{"formula": "ordered Hf0.5Zr0.5O2", "sg": "#7", "case": "Ga–W defect pair (Ga(Hf)–W(Hf)), polar orthorhombic phase, Hf and Zr in alternate (001) planes, charge +1", "xc": "r2SCAN meta-GGA", "Bader charge of one Zr atom 5.0 Å from the defect center [e]": 2.69}
{"formula": "clean m-ZrO2(-111)", "case": "surface Zr atom (bonded to 6 O, and to F of the adsorbate; 1.2 Å below the adsorbate-free surface's top heavy atom) beside intact adsorbed CF4, coverage 0.75 per nm²", "xc": "r²SCAN on r²SCAN+rVV10 geometries", "Bader charge on Zr in the ground state [e]": 2.64, "Q_Bader of Zr (final state, incl. core-hole charge) [e]": 2.67}
{"formula": "α-cristobalite SiO2(101) with 2.4 OSiMe3 and 2.4 OH per nm²", "case": "Zr atom (in a molecule with no bond to the surface; bonded to 4 N) of intact adsorbed Zr(NEtMe)4, coverage 0.61 per nm²", "xc": "r²SCAN on r²SCAN+rVV10 geometries", "remark": "one of several forms of this termination", "Bader charge on Zr in the ground state [e]": 2.33, "Q_Bader of Zr (final state, incl. core-hole charge) [e]": 2.23, "increase in the adsorbate's Bader electron population with the core hole (an overestimate of the charge transfer)": 0.06}
{"formula": "bare TiN (100) substrate", "case": "Zr atom (in C9H17N2Zr; bonded to 2 N and 5 C, and to N of the surface) of the adsorbed product of the step ZrCp(NMe2)3 → Zr(C5H5)(NMe2)2* + NMe2*, coverage 0.86 per nm²", "xc": "r²SCAN on r²SCAN+rVV10 geometries", "remark": "the program warned about the relaxation's electronic state; the product may have lower forms", "Bader charge on Zr in the ground state [e]": 1.96, "Q_Bader of Zr (final state, incl. core-hole charge) [e]": 1.59, "increase in the adsorbate's Bader electron population with the core hole (an overestimate of the charge transfer)": 1.22}